Task: estimate the r2SCAN+U result for triclinic Ni₂CoMoO₆ (P-1) (remark: the magnetic order is undecided).
Answer: largest atomic moment 2.61 μB, magnetisation 0.06 T and lead of parallel spins over the best other order -64 meV per magnetic atom

Task: estimate the DFT-r2SCAN result for tetragonal PtSi₂O₆ (I4/mmm) (remark: the magnetic order is undecided).
Answer: largest atomic moment 0.57 μB, magnetisation 0.00 T, size of the spin polarisation at Fermi level 0.00 % and lead of parallel spins over the best other order -2 meV per magnetic atom

Task: estimate the r2SCAN+rVV10 result for orthorhombic MnScCrTe₄ (Imma).
Answer: largest atomic moment 4.31 μB, magnetisation 0.46 T and lead of parallel spins over the best other order 8 meV per magnetic atom

Task: estimate the DFT-r2SCAN result for tetragonal CrTi₂Te₂ (I4/mmm).
Answer: largest atomic moment 3.09 μB, magnetisation 0.00 T, size of the spin polarisation at Fermi level 0.00 % and lead of parallel spins over the best other order -5 meV per magnetic atom

Q: What does DFT-r2SCAN give for trigonal FePt₂Cr₂Te₄ (P3m1) (remark: the magnetic order is undecided)?
A: The largest atomic moment is 3.26 μB, the magnetisation is 0.15 T, the size of the spin polarisation at Fermi level is 51 % and the lead of parallel spins over the best other order is -177 meV per magnetic atom.

Q: What does r2SCAN+U give for monoclinic Li₂Cu₂MgZnCr₂O₈ (P2/m) (remark: the magnetic order is undecided)?
A: The largest atomic moment is 2.44 μB, the magnetisation is 0.00 T and the lead of parallel spins over the best other order is -32.4 meV per magnetic atom.

Q: What does DFT-r2SCAN give for hexagonal Mn₆SiB₂ (P-6)?
A: The largest atomic moment is 3.00 μB, the magnetisation is 0.75 T, the size of the spin polarisation at Fermi level is 72 % and the lead of parallel spins over the best other order is 18 meV per magnetic atom.

Task: estimate the r2SCAN+rVV10 result for LuVBi2 (Cmcm).
Answer: largest atomic moment 1.60 μB, magnetisation 0.00 T and size of the spin polarisation at Fermi level 1 %

Task: estimate the DFT-r2SCAN result for monoclinic La₃Zr₅Ta₂ (P2₁/m) (remark: the magnetic order is undecided).
Answer: largest atomic moment 0.17 μB, magnetisation 0.00 T, size of the spin polarisation at Fermi level 4 % and lead of parallel spins over the best other order 0.0 meV per magnetic atom

Q: What does r2SCAN+rVV10 give for monoclinic Y₂Cr₂S₅ (P2₁/c)?
A: The largest atomic moment is 3.42 μB, the magnetisation is 0.00 T and the lead of parallel spins over the best other order is -25 meV per magnetic atom.

Q: What does r2SCAN+rVV10 give for AgNbSiS4 (P-1)?
A: The largest atomic moment is 0.20 μB, the magnetisation is 0.00 T, the size of the spin polarisation at Fermi level is 0.00 % and the lead of parallel spins over the best other order is -5 meV per magnetic atom.

Q: What does DFT-r2SCAN give for tetragonal MgHfMn₂ (I4/mmm)?
A: The largest atomic moment is 3.82 μB, the magnetisation is 0.00 T, the size of the spin polarisation at Fermi level is 0.00 % and the lead of parallel spins over the best other order is -9 meV per magnetic atom.

Q: What does DFT-r2SCAN give for tetragonal YCu (I4₁/amd) (remark: the magnetic order is undecided)?
A: The largest atomic moment is 0.02 μB, the magnetisation is 0.02 T and the size of the spin polarisation at Fermi level is 4 %.

Q: What does DFT-r2SCAN give for monoclinic Ba₆Si (P2₁/m)?
A: The largest atomic moment is 0.19 μB, the magnetisation is 0.00 T, the size of the spin polarisation at Fermi level is 0.00 % and the lead of parallel spins over the best other order is -10 meV per magnetic atom.

Task: estimate the r2SCAN+rVV10 result for trigonal SnMo₃SiN₅ (P-3).
Answer: largest atomic moment 1.11 μB, magnetisation 0.00 T and size of the spin polarisation at Fermi level 0.00 %

Q: What does r2SCAN+U+rVV10 give for rhombohedral YCu₃ScTc₃O₁₂ (R-3)?
A: The largest atomic moment is 1.58 μB, the magnetisation is 0.33 T and the lead of parallel spins over the best other order is -118.1 meV per magnetic atom.

Task: estimate the DFT-r2SCAN result for monoclinic Cu₂Al₂O₅ (P2/m).
Answer: largest atomic moment 0.62 μB, magnetisation 0.00 T and lead of parallel spins over the best other order -47 meV per magnetic atom

Task: estimate the DFT-r2SCAN result for L12 Co₃Pt.
Answer: largest atomic moment 2.12 μB, magnetisation 1.52 T, size of the spin polarisation at Fermi level 67 % and lead of parallel spins over the best other order 165 meV per magnetic atom
Measurements on Co3Pt (hexagonal, P63/mmc) find a saturation magnetisation of 1.382 T.

Q: What does DFT-r2SCAN give for tetragonal V₆InSn (P4/mmm)?
A: The largest atomic moment is 1.98 μB, the magnetisation is 0.00 T and the size of the spin polarisation at Fermi level is 0.00 %.

Task: estimate the DFT-r2SCAN result for rhombohedral Mg₂Cr₃VS₈ (R-3m) (remark: the magnetic order is undecided).
Answer: largest atomic moment 2.81 μB and magnetisation 0.48 T

Q: What does DFT-r2SCAN give for orthorhombic Ti₂RuO (Cmcm) (remark: the magnetic order is undecided)?
A: The largest atomic moment is 0.23 μB, the magnetisation is 0.00 T, the size of the spin polarisation at Fermi level is 0.00 % and the lead of parallel spins over the best other order is -1.8 meV per magnetic atom.

Task: estimate the DFT-r2SCAN result for rhombohedral Ga₂V₂S₅ (R-3m).
Answer: largest atomic moment 2.30 μB, magnetisation 0.00 T and lead of parallel spins over the best other order -118 meV per magnetic atom

Task: estimate the r2SCAN+U result for monoclinic SrMnGa₂O₆ (C2/c).
Answer: largest atomic moment 2.58 μB, magnetisation 0.00 T and lead of parallel spins over the best other order -3 meV per magnetic atom

Task: estimate the DFT-r2SCAN result for tetragonal YCo (I4₁/amd).
Answer: largest atomic moment 1.43 μB, magnetisation 0.00 T, size of the spin polarisation at Fermi level 0.00 % and lead of parallel spins over the best other order -39 meV per magnetic atom
In experiments on YCo (amorphous), the saturation moment per atom is 0.3 μB (film, 4.2 K).